According to optB88-vdW, LuIrSi3 in I4mm, tetragonal has an electronic DOS in a window of about ±0.2 eV centered on the Fermi energy of 0.274 states/eV per atom.
At the HSE06 hybrid DFT level, NbV2Si in Ama2, orthorhombic shows an electronic DOS in a window of about ±0.2 eV centered on the Fermi energy of 0.739 states/eV per atom.
According to DFT (PBEsol), NbIr3Ga2 in P4/mmm, tetragonal (at 5 GPa) has an electronic DOS in a window of about ±0.2 eV centered on the Fermi energy of 0.277 states/eV per atom, an elastic constant C13 of 223.4 GPa, an elastic constant C33 of 410.4 GPa and an elastic constant C44 of 138.0 GPa.
At the DFT-LDA level, ZnRhF6 in R-3, rhombohedral shows an electronic DOS in a window of about ±0.2 eV centered on the Fermi energy of 0.837 states/eV per atom, a spin polarization P close to the Fermi level of -90.78 % and a largest local spin magnetic moment μ_spin of 0.682 Bohr magnetons.
According to OFR2, BaRu2SiP in I4mm (-3% uniaxial strain along [001]) has an electronic DOS in a window of about ±0.2 eV centered on the Fermi energy of 0.399 states/eV per atom, a strain energy of 3.527 meV per atom and a uniaxial stress (+ tensile, − compressive) of -1.911 GPa.
According to r2SCAN meta-GGA, Pd5Li in Cmmm, orthorhombic has an electronic DOS in a window of about ±0.2 eV centered on the Fermi energy of 1.082 states/eV per atom.
At the MS2 level, HfCuSi2 in P4/nmm, tetragonal shows an electronic DOS in a window of about ±0.2 eV centered on the Fermi energy of 0.367 states/eV per atom.
According to DFT (PBEsol), YRh2GaPb in P4/nmm has an electronic DOS in a window of about ±0.2 eV centered on the Fermi energy of 0.644 states/eV per atom.
According to HISS, IrCuC4 in Cmmm, orthorhombic (on the lattice of IrCuO4) has an electronic DOS in a window of about ±0.2 eV centered on the Fermi energy of 0.183 states/eV per atom.
According to HSE06 hybrid DFT, SnZn4SSe4 in R3m has an electronic DOS in a window of about ±0.2 eV centered on the Fermi energy of 0.104 states/eV per atom.
According to PBEsol+SOC, PtCu6 in R-3, rhombohedral has an electronic DOS in a window of about ±0.2 eV centered on the Fermi energy of 0.319 states/eV per atom.
At the DFT (PBEsol) level, CoNi5Al2 in I4/mmm, tetragonal (on the lattice of Ni5PtAl2) shows an electronic DOS in a window of about ±0.2 eV centered on the Fermi energy of 1.015 states/eV per atom, a spin polarization P close to the Fermi level of -67.12 % and a largest local spin magnetic moment μ_spin of 1.260 Bohr magnetons.